{"formula": "LaPrSn6", "sg": "Fm-3m, No. 225", "xc": "r²SCAN", "ΔEf [eV/atom]": -0.5}